Calculations on Ba₂In₂Bi₃ (space group C2/m) with G0W0@r2SCAN yield a lifetime of electrons at 2 eV by G0W0 of 8.6 fs, an inelastic mean free path of electrons at 2 eV by G0W0 of 2.4 nm, an inelastic mean free path of electrons at 5 eV by G0W0 of 0.7 nm, a lifetime of holes at 2 eV by G0W0 of 5.4 fs and an inelastic mean free path of holes at 2 eV by G0W0 of 1.2 nm. Calculations on YNiGa₄ (space group Cmcm) with G0W0@r2SCAN yield a lifetime of electrons at 2 eV by G0W0 of 17.2 fs, an inelastic mean free path of electrons at 2 eV by G0W0 of 8.3 nm, an inelastic mean free path of electrons at 5 eV by G0W0 of 1.42 nm, a lifetime of holes at 2 eV by G0W0 of 10.7 fs and an inelastic mean free path of holes at 2 eV by G0W0 of 2.3 nm. Calculations on NaHf3N4 (space group P63/mmc) with G0W0@r2SCAN yield a lifetime of electrons at 2 eV by G0W0 of 3.9 fs, an inelastic mean free path of electrons at 2 eV by G0W0 of 1.9 nm and an inelastic mean free path of electrons at 5 eV by G0W0 of 0.6 nm. Calculations on ScNi2Si2 (space group I4/mmm) with G0W0@r2SCAN yield a lifetime of electrons at 2 eV by G0W0 of 7.8 fs, an inelastic mean free path of electrons at 2 eV by G0W0 of 3.2 nm, an inelastic mean free path of electrons at 5 eV by G0W0 of 1.0 nm, a lifetime of holes at 2 eV by G0W0 of 3.9 fs and an inelastic mean free path of holes at 2 eV by G0W0 of 0.6 nm. With G0W0@r2SCAN, we obtain for ThRu₂Al₁₀ (space group Cmcm) a lifetime of electrons at 2 eV by G0W0 of 11.3 fs, an inelastic mean free path of electrons at 2 eV by G0W0 of 2.4 nm, an inelastic mean free path of electrons at 5 eV by G0W0 of 0.6 nm, a lifetime of holes at 2 eV by G0W0 of 11.1 fs and an inelastic mean free path of holes at 2 eV by G0W0 of 2.5 nm. Calculations on MgSn₂As₂ (space group R-3m) with G0W0@r2SCAN yield a lifetime of electrons at 2 eV by G0W0 of 8.6 fs, an inelastic mean free path of electrons at 2 eV by G0W0 of 5.6 nm, an inelastic mean free path of electrons at 5 eV by G0W0 of 2.0 nm, a lifetime of holes at 2 eV by G0W0 of 13.5 fs and an inelastic mean free path of holes at 2 eV by G0W0 of 8.9 nm. Calculations on Y₄As₃ (space group R-3m) with G0W0@r2SCAN yield a lifetime of electrons at 2 eV by G0W0 of 3.6 fs, an inelastic mean free path of electrons at 2 eV by G0W0 of 1.4 nm, an inelastic mean free path of electrons at 5 eV by G0W0 of 0.53 nm, a lifetime of holes at 2 eV by G0W0 of 11.5 fs and an inelastic mean free path of holes at 2 eV by G0W0 of 2.7 nm. With G0W0@r2SCAN, we obtain for NbPd₂Te₃ (space group P2₁/m) a lifetime of electrons at 2 eV by G0W0 of 5.8 fs, an inelastic mean free path of electrons at 2 eV by G0W0 of 1.1 nm, an inelastic mean free path of electrons at 5 eV by G0W0 of 1.0 nm, a lifetime of holes at 2 eV by G0W0 of 5.0 fs and an inelastic mean free path of holes at 2 eV by G0W0 of 1.1 nm. With G0W0@r2SCAN, we obtain for Mg2Ni2Ga (space group C2/c) a lifetime of electrons at 2 eV by G0W0 of 6.6 fs, an inelastic mean free path of electrons at 2 eV by G0W0 of 4.8 nm, an inelastic mean free path of electrons at 5 eV by G0W0 of 1.6 nm, a lifetime of holes at 2 eV by G0W0 of 3.6 fs and an inelastic mean free path of holes at 2 eV by G0W0 of 0.4 nm. Calculations on Pd4GaSn (space group Pnma) with G0W0@r2SCAN yield a lifetime of electrons at 2 eV by G0W0 of 16.4 fs, an inelastic mean free path of electrons at 2 eV by G0W0 of 8.9 nm, an inelastic mean free path of electrons at 5 eV by G0W0 of 2.4 nm, a lifetime of holes at 2 eV by G0W0 of 11.3 fs and an inelastic mean free path of holes at 2 eV by G0W0 of 1.0 nm. With G0W0@r2SCAN, we obtain for Mg₆InGa₃ (space group P2₁/m) a lifetime of electrons at 2 eV by G0W0 of 9.5 fs, an inelastic mean free path of electrons at 2 eV by G0W0 of 8.6 nm, an inelastic mean free path of electrons at 5 eV by G0W0 of 1.89 nm, a lifetime of holes at 2 eV by G0W0 of 7.4 fs and an inelastic mean free path of holes at 2 eV by G0W0 of 6.6 nm. With G0W0@r2SCAN, we obtain for CaPd₄Si₃ (space group P4/mmm) a lifetime of electrons at 2 eV by G0W0 of 5.9 fs, an inelastic mean free path of electrons at 2 eV by G0W0 of 5.6 nm, an inelastic mean free path of electrons at 5 eV by G0W0 of 1.3 nm, a lifetime of holes at 2 eV by G0W0 of 7.4 fs and an inelastic mean free path of holes at 2 eV by G0W0 of 3.3 nm. With G0W0@r2SCAN, we obtain for Sr₂SnBi₂ (space group Cmc2₁) (start: r²SCAN) a lifetime of electrons at 2 eV by G0W0 of 18.2 fs, an inelastic mean free path of electrons at 2 eV by G0W0 of 6.1 nm, a lifetime of holes at 2 eV by G0W0 of 14.2 fs, an inelastic mean free path of holes at 2 eV by G0W0 of 3.8 nm and an inelastic mean free path of electrons at 5 eV by G0W0 of 0.83 nm. With G0W0@r2SCAN, we obtain for WNi2 (space group Immm) a lifetime of electrons at 2 eV by G0W0 of 6.8 fs, an inelastic mean free path of electrons at 2 eV by G0W0 of 3.15 nm, an inelastic mean free path of electrons at 5 eV by G0W0 of 1.6 nm, a lifetime of holes at 2 eV by G0W0 of 5.3 fs and an inelastic mean free path of holes at 2 eV by G0W0 of 1.1 nm. Calculations on Pd₄Cu (space group I4/m) (start: r²SCAN) with G0W0@r2SCAN yield a lifetime of electrons at 2 eV by G0W0 of 6.9 fs, an inelastic mean free path of electrons at 2 eV by G0W0 of 9.0 nm, a lifetime of holes at 2 eV by G0W0 of 1.7 fs, an inelastic mean free path of holes at 2 eV by G0W0 of 0.4 nm and an inelastic mean free path of electrons at 5 eV by G0W0 of 2.8 nm. With G0W0@r2SCAN, we obtain for ScZrPt₆ (space group P4/mmm) a lifetime of electrons at 2 eV by G0W0 of 17.1 fs, an inelastic mean free path of electrons at 2 eV by G0W0 of 3.0 nm, an inelastic mean free path of electrons at 5 eV by G0W0 of 1.1 nm, a lifetime of holes at 2 eV by G0W0 of 7.7 fs and an inelastic mean free path of holes at 2 eV by G0W0 of 2.7 nm. With G0W0@r2SCAN, we obtain for MgAg₅Al₂ (space group I4/mmm) a lifetime of electrons at 2 eV by G0W0 of 19.7 fs, an inelastic mean free path of electrons at 2 eV by G0W0 of 19.9 nm, an inelastic mean free path of electrons at 5 eV by G0W0 of 3.8 nm, a lifetime of holes at 2 eV by G0W0 of 12.6 fs and an inelastic mean free path of holes at 2 eV by G0W0 of 10.1 nm. With G0W0@r2SCAN, we obtain for Zr₂PS (space group R3m) a lifetime of electrons at 2 eV by G0W0 of 4.9 fs, an inelastic mean free path of electrons at 2 eV by G0W0 of 2.0 nm, an inelastic mean free path of electrons at 5 eV by G0W0 of 0.6 nm, a lifetime of holes at 2 eV by G0W0 of 4.3 fs and an inelastic mean free path of holes at 2 eV by G0W0 of 2.1 nm. Calculations on Au₂InGa₂ (space group P-3m1) with G0W0@r2SCAN yield a lifetime of electrons at 2 eV by G0W0 of 11.7 fs, an inelastic mean free path of electrons at 2 eV by G0W0 of 13.0 nm, an inelastic mean free path of electrons at 5 eV by G0W0 of 2.5 nm, a lifetime of holes at 2 eV by G0W0 of 10.6 fs and an inelastic mean free path of holes at 2 eV by G0W0 of 11.1 nm. With G0W0@r2SCAN, we obtain for Mg2Zr2Ti (space group I4/mmm) a lifetime of electrons at 2 eV by G0W0 of 4.9 fs, an inelastic mean free path of electrons at 2 eV by G0W0 of 2.0 nm, an inelastic mean free path of electrons at 5 eV by G0W0 of 0.5 nm, a lifetime of holes at 2 eV by G0W0 of 3.0 fs and an inelastic mean free path of holes at 2 eV by G0W0 of 1.0 nm. Calculations on K₂PtAs (space group Cmcm) with G0W0@r2SCAN yield a lifetime of electrons at 2 eV by G0W0 of 4.3 fs, an inelastic mean free path of electrons at 2 eV by G0W0 of 1.51 nm, an inelastic mean free path of electrons at 5 eV by G0W0 of 0.7 nm, a lifetime of holes at 2 eV by G0W0 of 2.0 fs and an inelastic mean free path of holes at 2 eV by G0W0 of 0.4 nm. With G0W0@r2SCAN, we obtain for ZrCu4Si3 (space group P4/mmm) a lifetime of electrons at 2 eV by G0W0 of 13.6 fs, an inelastic mean free path of electrons at 2 eV by G0W0 of 6.1 nm, an inelastic mean free path of electrons at 5 eV by G0W0 of 1.9 nm, a lifetime of holes at 2 eV by G0W0 of 13.9 fs and an inelastic mean free path of holes at 2 eV by G0W0 of 5.9 nm. Calculations on Ti₃Ru (space group Immm) with G0W0@r2SCAN yield a lifetime of electrons at 2 eV by G0W0 of 4.69 fs, an inelastic mean free path of electrons at 2 eV by G0W0 of 1.1 nm, an inelastic mean free path of electrons at 5 eV by G0W0 of 0.6 nm, a lifetime of holes at 2 eV by G0W0 of 5.5 fs and an inelastic mean free path of holes at 2 eV by G0W0 of 1.3 nm. With G0W0@r2SCAN, we obtain for PdAl (space group P2₁3) a lifetime of electrons at 2 eV by G0W0 of 15.9 fs, an inelastic mean free path of electrons at 2 eV by G0W0 of 10.1 nm, an inelastic mean free path of electrons at 5 eV by G0W0 of 3.6 nm, a lifetime of holes at 2 eV by G0W0 of 12.4 fs and an inelastic mean free path of holes at 2 eV by G0W0 of 4.1 nm. With G0W0@r2SCAN, we obtain for Re₂N (space group P-31m) (start: r²SCAN) a lifetime of electrons at 2 eV by G0W0 of 6.5 fs, an inelastic mean free path of electrons at 2 eV by G0W0 of 2.3 nm, a lifetime of holes at 2 eV by G0W0 of 7.9 fs, an inelastic mean free path of holes at 2 eV by G0W0 of 2.16 nm and an inelastic mean free path of electrons at 5 eV by G0W0 of 0.8 nm. With G0W0@r2SCAN, we obtain for HfNi2 (space group I4/mmm) a lifetime of electrons at 2 eV by G0W0 of 7.6 fs, an inelastic mean free path of electrons at 2 eV by G0W0 of 2.72 nm, an inelastic mean free path of electrons at 5 eV by G0W0 of 0.8 nm, a lifetime of holes at 2 eV by G0W0 of 1.7 fs and an inelastic mean free path of holes at 2 eV by G0W0 of 0.3 nm. Calculations on Pb₂Sn₂As₃ (space group R-3m) with G0W0@r2SCAN yield a lifetime of electrons at 2 eV by G0W0 of 13.1 fs, an inelastic mean free path of electrons at 2 eV by G0W0 of 14.3 nm, an inelastic mean free path of electrons at 5 eV by G0W0 of 2.1 nm, a lifetime of holes at 2 eV by G0W0 of 6.7 fs and an inelastic mean free path of holes at 2 eV by G0W0 of 4.98 nm. With G0W0@r2SCAN, we obtain for Ti₄N₃ (space group R-3m) a lifetime of electrons at 2 eV by G0W0 of 4.2 fs, an inelastic mean free path of electrons at 2 eV by G0W0 of 1.0 nm, an inelastic mean free path of electrons at 5 eV by G0W0 of 0.3 nm, a lifetime of holes at 2 eV by G0W0 of 2.6 fs and an inelastic mean free path of holes at 2 eV by G0W0 of 0.8 nm. Calculations on A15 Mo₃Ga (space group Pm-3n) with G0W0@r2SCAN yield a lifetime of electrons at 2 eV by G0W0 of 10.3 fs, an inelastic mean free path of electrons at 2 eV by G0W0 of 4.0 nm, an inelastic mean free path of electrons at 5 eV by G0W0 of 1.2 nm, a lifetime of holes at 2 eV by G0W0 of 11.7 fs and an inelastic mean free path of holes at 2 eV by G0W0 of 3.8 nm. Calculations on MgRhSb (space group F-43m) with G0W0@r2SCAN yield a lifetime of electrons at 2 eV by G0W0 of 3.8 fs, an inelastic mean free path of electrons at 2 eV by G0W0 of 3.6 nm, an inelastic mean free path of electrons at 5 eV by G0W0 of 1.7 nm, a lifetime of holes at 2 eV by G0W0 of 3.9 fs and an inelastic mean free path of holes at 2 eV by G0W0 of 0.7 nm. Calculations on Hf₃CS₃ (space group P2₁/m) with G0W0@r2SCAN yield a lifetime of electrons at 2 eV by G0W0 of 6.6 fs, an inelastic mean free path of electrons at 2 eV by G0W0 of 2.5 nm, an inelastic mean free path of electrons at 5 eV by G0W0 of 0.7 nm, a lifetime of holes at 2 eV by G0W0 of 12.2 fs and an inelastic mean free path of holes at 2 eV by G0W0 of 4.4 nm. With G0W0@r2SCAN, we obtain for NbSi (space group Cmcm) a lifetime of electrons at 2 eV by G0W0 of 6.6 fs, an inelastic mean free path of electrons at 2 eV by G0W0 of 2.7 nm, an inelastic mean free path of electrons at 5 eV by G0W0 of 1.1 nm, a lifetime of holes at 2 eV by G0W0 of 8.1 fs and an inelastic mean free path of holes at 2 eV by G0W0 of 3.5 nm.